Calculated properties

| Crystal | Space group | System | Functional | Remark | Result |
|---|---|---|---|---|---|
| GaInO4Zn | - | lattice O atom given an initial recoil energy, layered, Ga/Zn-ordered structure, axes b < a < c, bonded to 2 Ga and 2 Zn, 182-atom cell at 0 K, kicked about 3° off [010], 33° from pointing at a bonded neighbour, on a line that passes 0.2 Å from the O atom 3.3 Å ahead | r²SCAN molecular dynamics | may be off, as a trajectory didn't conserve energy well | greatest kinetic energy of any other atom (after a recoil of 17.2 eV) 2.2 eV |
| α-cristobalite SiO2(101) with 4.9 single silanols per nm² | - | reaction O-SiH3* + MeNH2 → O-SiH2(NHMe)* + H2 (co-reactant's ligand exchange; following O-H* + SiH3(NiPr2) → O-SiH3* + HNiPr2; the grafted Si is bonded to one O of the surface), 1.63 nm² cell | transition-state theory on HSE06-D3(BJ)//r²SCAN+rVV10 with a CCSD(T) cluster correction | r2SCAN+rVV10 missed its lab check on barriers; a higher saddle may lie on the way | log10 of the rate of crossing the barrier in s⁻¹ (from the gas at 1 Torr, per free site, 100 °C) -9.6; log10 of the rate of crossing the barrier in s⁻¹ (from the gas at 1 Torr, per free site, 200 °C) -7.7; log10 of the rate of crossing the barrier in s⁻¹ (from the gas at 1 Torr, per free site, 300 °C) -6.5; log10 of the rate of crossing the barrier in s⁻¹ (from the gas at 1 Torr, per free site, 400 °C) -5.6; log10 of the rate constant of crossing the barrier in s⁻¹ (from the adsorbed state, 100 °C) -9.4; log10 of the rate constant of crossing the barrier in s⁻¹ (from the adsorbed state, 200 °C) -5.3 |
| rutile GeO2 | - | Co at an interstitial site | DD-RSH-CAM | a further charge may be stable; a lower state may be missing; this method missed its lab check | highest stable charge 3 e; lowest stable charge 0.00 e |
| GaN(10-10) (clean surface) | - | F atom (bonded to Mo; F-Mo 1.85 Å) of intact adsorbed MoF6, areal coverage of 1.01 per square nanometer | r²SCAN on r²SCAN+rVV10 geometries | less sure, as electrons probably drifted into a level that the hole pulls down | Bader charge of F (with the core hole, counting its charge) 0.06 e; adsorbate's gain of Bader electrons with the core hole (which overstates the charge transfer) 0.55 |
| AlNb3 | Pm-3n | isolated 0.64 nm thick (111) slab, 9-layer slab, Al-terminated on both sides | PBEsol on rescaled r²SCAN geometries | this method missed its lab check on elements' work functions | work function 3.99 eV |
| amorphous Ga2O3 (a-Ga2O3) | - | O atom (neighbours Ga at 1.86 Å (which has 4 O), Ga at 1.88 Å (3 O), Ga at 1.95 Å (5 O); 2.89 Å from the defect) at an O vacancy holding one H (charge 0; as H on metal; the missing O was bonded to 3 Ga; nearest metals Ga at 1.7 Å, Ga at 2.5 Å, Ga at 2.7 Å, Ga at 3.2 Å and Ga at 3.7 Å) | HSE06 on r²SCAN geometries | not checked against measurements; a learned potential made the glass; this form is never the stable one in HSE06 | isotropic ¹⁷O hyperfine coupling -80.2 MHz; principal ¹⁷O hyperfine value (smallest in size) -70.5 MHz; principal ¹⁷O hyperfine value (middle in size) -70.8 MHz; principal ¹⁷O hyperfine value (largest in size) -99.4 MHz |
| hydroxylated m-ZrO2(-111) slab with 4.5 bridge-bonded OH per nm² of surface | - | C atom (bonded to H and 2 C; one of 3 alike) of intact adsorbed HfCp(NMe2)3, areal coverage of 0.75 per square nanometer | HSE06 ΔSCF on r²SCAN+rVV10 geometries | its lab check passed, but had no case like this; partly dissociated, with a bond stretched by over 18%; at best metastable, as a reacted form is lower; a bond of the surface opens | core-level C 1s binding energy (from the vacuum level of the adsorbate-free surface, calibrated to one measured line) 288.27 eV |
| bare Rh(111) | - | ordered monolayer of the phosphonic acid C6H6F9O3P (R-PO(OH)2 → RPO3H* + ½ H2, R = 1H,1H,2H,2H-perfluorohexyl), 3.22 molecules per nm², 2 per cell | BEEF-vdW on rev-vdW-DF2 geometries | not checked against measurements | reaction energy per molecule (from the uncoated surface and the gas, negative if favourable) -1.35 eV; work function of the uncoated surface 5.37 eV |
| amorphous indium gallium zinc oxide with an atomic ratio of In:Ga:Zn = 1:3:6 | - | O atom (of a hydroxyl; neighbours Zn at 1.99 Å (which has 4 O), Zn at 2.01 Å (4 O), Zn at 2.04 Å (4 O); H at 0.971 Å; 0.97 Å from the defect) at interstitial H (charge +1; as a hydroxyl; nearest metals Zn at 2.5 Å, Zn at 2.5 Å, Zn at 2.6 Å, Ga at 3.1 Å and In at 3.6 Å) | r²SCAN ΔSCF | a learned potential made the glass; includes a lasting rearrangement of the glass; without the cell's charged background, about 0.2 eV higher per unit of positive charge | core-level O 1s binding-energy shift (relative to its element's mean in the defect-free film) 2.06 eV |
| an O vacancy with added H near the interface of Al2O3 on GaN(0001) | - | 1.1 Å into the amorphous Al2O3 from interface 2, the N face, (000-1), of GaN against Al2O3 | HISS | one site in one model; shallow levels aren't counted; the passivant doesn't stay bonded at the defect; the defect moves or rebonds away from this site; includes a wider rearrangement of the stack; its depth differs with its charge | stable charge with the Fermi level at the VBM of GaN 3 e; stable charge with the Fermi level at the CBM of GaN -1 e |
| AlN(10-10) (clean surface) | - | C atom (in C2H5; bonded to 3 H and C) of the adsorbed product of the step ZnEt2 → ZnEt* + Et*, areal coverage of 1.08 per square nanometer | HSE06 ΔSCF on r²SCAN+rVV10 geometries | its lab check passed, but had no case like this; the product may have lower forms | core-level C 1s binding energy (from the vacuum level of the adsorbate-free surface, calibrated to one measured line) 289.53 eV |
| first transition state in the aqueous oxidation of the Si-H bond of SiH(GeH3)2-H (a cluster model of SiGe) by ClO⁻ | - | 3 further explicit waters, etchant at 1 mol/L, multistep oxidation; at this point: Si-O forms | B3LYP-D4/C-PCM | - | Si-H distance (bond to the leaving group) 1.483 Å; magnitude of the imaginary frequency 82 cm-1; Si-O distance (forming bond) 2.295 Å; angle between the forming bond and the bond to the leaving group 81 degrees |
| gaseous ZrI2 | - | name: zirconium diiodide | binary-encounter-Bethe (BEB) theory on G0W0 levels//ωB97X-D3(BJ) | not checked against measurements | peak total electron-impact ionization cross section 17.1 Å²; electron energy at the peak of the ionization cross section 52 eV |
| amorphous Ga-Zn oxide (Ga:Zn = 2:1) | - | Ga atom (neighbours O at 1.80, 1.86 and 1.92 Å; H at 1.65 Å; nearest metal Zn at 3.06 Å; 1.65 Å from the defect) at an O vacancy holding one H (charge +1; as H on metal; the missing O was bonded to 2 Ga and 1 Zn; nearest metals Zn at 1.9 Å, Ga at 2.0 Å, Ga at 2.5 Å, Ga at 3.1 Å and Ga at 3.2 Å) | r2SCAN meta-GGA | such values missed their lab check; a learned potential made the glass | quadrupole coupling C_Q of ⁷¹Ga -21.0 MHz; field-gradient asymmetry η 0.88 |
| elementary step CH2C(CH2)NCCH2* → CH2CNCCH2* + CH2* on CoSi2(110) with mixed Co/Si termination | - | - | harmonic transition-state theory on rev-vdW-DF2 | this method missed its lab check on barriers | log10 of the forward rate constant in s⁻¹ (200 °C) -0.5; log10 of the forward rate constant in s⁻¹ (300 °C) 2.0; log10 of the forward rate constant in s⁻¹ (400 °C) 3.7; log10 of the backward rate constant in s⁻¹ (300 °C, per site at unit coverages) 0.4 |
| MFM capacitor at 0 V (ferroelectric: Pca21 Hf0.5Zr0.5O2 (111), both electrodes: Ir (111)) | - | 6 cation planes thick, ordered alloy, fcc Ir strained to fit the film, abrupt single-domain model, polarization counted from cubic fluorite, with 1/2 N added for each outermost cation at its top interface, polarized toward the top interface | HSE06 band edges on the r²SCAN+rVV10 line-up | this method missed its lab check | electron barrier (interface that the polarization points away from) 2.57 eV; electron barrier (interface that the polarization points toward) 2.72 eV; hole barrier (interface that the polarization points away from) 3.18 eV; hole barrier (interface that the polarization points toward) 3.03 eV |
| bare InAs(110) | - | band of the Mo-Cl stretch of Cl bonded to Mo (one mode per cell) at the reacting site after the step MoO2Cl2 → MoO2Cl* + Cl*, 1.6 nm² cell | r²SCAN+rVV10 | the product may have lower forms | mean length of the stretching bonds 2.239 Å; Cartesian force constant between the bond's two atoms (along the bond) 17.2 eV/Å² |
| gaseous RuS | - | name: ruthenium monosulfide | binary-encounter-Bethe (BEB) theory on G0W0 levels//ωB97X-D3(BJ) | not checked against measurements | total electron-impact ionization cross section at 10 eV 0.787 Å²; total electron-impact ionization cross section at 12 eV 2.11 Å²; total electron-impact ionization cross section at 15 eV 4.14 Å²; total electron-impact ionization cross section at 20 eV 6.63 Å²; total electron-impact ionization cross section at 30 eV 9.54 Å²; total electron-impact ionization cross section at 50 eV 11.3 Å² |
| bixbyite O3Y2 | - | vacancy on the Y sublattice, yttrium site having 6 oxygen neighbours, mean distance 2.28 Å, excess of spin-up over spin-down worth 1 μB at charge -2 and 0 μB at charge -3 | DD-r²SCAN + one-dimensional multiphonon theory with HSE06 coupling | one charge is never the lowest (negative U); the host also self-traps holes; from an extrapolated curve; such values missed their lab check badly, and real capture can be far faster | direct multiphonon capture cross-section at 300 K (hole capture at charge -3) 2.1e-16 cm² |
| amorphous In-Ga mixed oxide with a molar In-to-Ga ratio of 1:5 | - | O atom (neighbours Ga at 1.79 Å (which has 4 O), In at 2.00 Å (4 O); 2.5 Å from the defect) at an O vacancy (charge +2; the missing O was bonded to 4 Ga; nearest metals Ga at 2.2 Å, Ga at 2.3 Å, Ga at 3.1 Å, Ga at 3.1 Å and Ga at 3.1 Å) | r²SCAN with a full core hole | such values missed their lab check; a learned potential made the glass; includes a lasting rearrangement of the glass | shift of the onset of the O K-edge absorption (relative to the same atom without the defect) -2.02 eV; shift of the centroid of the O K-edge absorption (relative to the same atom without the defect) -0.29 eV |
| reaction Cu(cyclo[CCHCHCHCH])* → Cu* + cyclo[CCHCHCHCH]* on Al/Cu-terminated θ-CuAl2(101) | - | - | RPBE//rev-vdW-DF2 | - | activation barrier from the adsorbed reactant 0.66 eV |
| amorphous indium gallium zinc oxide with an atomic ratio of In:Ga:Zn = 1:2:1 | - | Zn atom (bonded to 4 O; 3.54 Å from the defect) at interstitial H (charge -1; as a hydroxyl; nearest metals In at 2.6 Å, In at 2.6 Å, Ga at 2.7 Å, Ga at 2.8 Å and Ga at 3.0 Å) | HSE06 on r²SCAN geometries | such values missed their lab check; a learned potential made the glass; metals trap two of the electrons, and in HSE06 such forms are almost never as stable as charge +1; includes a lasting rearrangement of the glass | quadrupole coupling C_Q of ⁶⁷Zn 11.0 MHz |
| W(CO)6 on an otherwise clean Al(111) surface | - | 0.91 intact molecules per nm² | r²SCAN+rVV10 | at best metastable, as a reacted form is lower in r2SCAN+rVV10 | deformation energy of the surface 0.00 eV; deformation energy of the adsorbate 0.01 eV; interaction energy of the deformed adsorbate and surface -0.38 eV; nonlocal dispersion term of the adsorption energy -0.29 eV |
| substrate-free HfO2 film 6 cation layers thick, cut parallel to the (101) plane of the tetragonal P42/nmc crystal | - | 3.6 × 3.6 × 5.2 Å indexing cell, 2 H2O per face, 2 Hf replaced by La and 1 missing O per 45 Å² cell, dopants in the middle layers | r²SCAN+rVV10 | not checked against measurements; the doped film is only metastable | mean effective coordination number of La 7.7; mean bond length of La 2.436 Å; mean Bader charge of La 2.16 e; shortest distance from La to La 3.81 Å; shortest distance from La to O vacancy 4.05 Å; mean change in the bond vectors far from the dopants 0.12 Å |
| TiN(100) (clean surface) | - | surface Ti atom (bonded to 5 N and H; 0.1 Å below the adsorbate-free surface's top heavy atom; one of 3 alike) beside the adsorbed product of the step SiH3(NSi2H6) → SiH3* + NSi2H6*, areal coverage of 0.86 per square nanometer | RPBE ΔSCF on r²SCAN+rVV10 geometries | its lab check passed, but had no case like this; the program warned about the relaxation's electronic state; the product may have lower forms | core-level Ti 2p3/2 binding-energy shift (relative to the substrate's own line) 0.01 eV |
| Al2O3 on As-terminated In0.5Ga0.5As(001) | - | O atom (bonded to 3 Al at 1.77 to 1.87 Å; 2.7 Å from the defect's centre; 2.2 Å into the amorphous Al2O3 from the interface) at an O vacancy with added F (charge +1; 0.9 Å into the amorphous Al2O3 from the interface) in a stack | PBEsol ΔSCF on HSE06 geometries | atoms' shifts narrowly missed their lab check; one small model of the interface; the alloy is an ordered stand-in | core-level O 1s binding-energy shift (relative to the mean line inside the amorphous Al2O3 without the defect) 0.81 eV; initial-state part of the O 1s shift (relative to the mean line inside the amorphous Al2O3 without the defect) 1.13 eV; final-state (screening) part of the O 1s shift (relative to the mean line inside the amorphous Al2O3 without the defect) -0.32 eV |
| polar orthorhombic (Pca21) Hf0.5Zr0.5O2 with Zn on 3.12% of the cation sites and compensating vacancies on 1.56% of the O sites | - | (001) film at -2% biaxial strain, one quasi-random Zr16Hf15ZnO63 cell, uniform polarization reversal through the tetragonal structure | r²SCAN+rVV10 | - | volume per cation site (at the transition state) 32.57 Å³; calculated band gap (at the transition state) 4.2 eV |
| AlIr | Pm-3m | iodine trapped by the iridium vacancy, I coordinated by 8 Al and 6 Ir, vacancy formation energy included, I referenced to I2 gas and removed Ir to elemental Ir | r2SCAN meta-GGA | not checked against measurements; the real crystal is probably full of vacancies, unlike this ideal one | solution energy (without zero-point energy) 8.70 eV; solution energy (with zero-point energy) 8.72 eV |
| cubic O3Sc2 | Ia-3 | complex formed by a N-on-O substitution and a Zr-on-Sc substitution, charge -2, C1 symmetry, local vibrational mode: the only one | PBEsol at r²SCAN's lattice | its lab check passed, but had no case like this; may lie within the host's longitudinal optical band | harmonic wavenumber 695 cm-1 |
| amorphous In-Zn mixed oxide with a molar In-to-Zn ratio of 1:2 | - | O atom (bonded to 2 In and 1 Zn at 2.00 to 2.12 Å), quenched sample no. 7, free of defects | r2SCAN meta-GGA | such values missed their lab check; a learned potential made the glass; the sign means little, as η is near 1 | quadrupole coupling C_Q of ¹⁷O 3.24 MHz; field-gradient asymmetry η 0.91 |
| cubic AsB | - | complex formed by a Si-on-B substitution and H at an interstitial site, lowest-energy configuration for each charge state | r2SCAN meta-GGA | not checked against measurements | lowest principal value of the elastic dipole (positive if it expands the crystal) (charge 0) 8.4 eV; middle principal value of the elastic dipole (positive if it expands the crystal) (charge 0) 17.1 eV; highest principal value of the elastic dipole (positive if it expands the crystal) (charge 0) 17.1 eV |
| O diffusion into the Ni/Si-terminated NiSi(010) surface | - | lattice setting b < a < c, 1.7 × 10¹⁴ O atoms/cm², initial state the most stable site at depth ≤ 2.15 Å, final state the most stable site at depth 2.15–4.3 Å | RPBE on rescaled rev-vdW-DF2 geometries | not checked against measurements; the saddle leads to a state with a displaced host atom | overall barrier (without zero-point energy) 0.60 eV |